Simulation summary

compound	theory	remark	bond dissociation energy at 0 K [eV]
gas-phase dissociation GeEt4 → GeEt3 + C2H5	ωB97M-V//ωB97X-D3(BJ)	not checked against measurements	3.27